HSE06 hybrid DFT run on cobalt diarsenide in No. 58, geometry optimized at the r²SCAN level, axis convention c < a < b finished: product ρλ of resistivity and mean free path (constant mean free path, along a) = 53.3 ×10⁻¹⁶ Ω m², product ρλ of resistivity and mean free path (constant mean free path, along b) = 73.9 ×10⁻¹⁶ Ω m², product ρλ of resistivity and mean free path (constant mean free path, along c) = 11.0 ×10⁻¹⁶ Ω m², product ρλ of resistivity and mean free path (constant mean free path, from the conductivity's mean over directions) = 24.3 ×10⁻¹⁶ Ω m²
r2SCAN meta-GGA run on HfNiGe in No. 62, after r2SCAN structural relaxation, unit cell with b < a < c finished: product ρλ of resistivity and mean free path (constant mean free path, along a) = 179 ×10⁻¹⁶ Ω m², product ρλ of resistivity and mean free path (constant mean free path, along b) = 84.7 ×10⁻¹⁶ Ω m², product ρλ of resistivity and mean free path (constant mean free path, along c) = 119 ×10⁻¹⁶ Ω m², product ρλ of resistivity and mean free path (constant mean free path, from the conductivity's mean over directions) = 116 ×10⁻¹⁶ Ω m²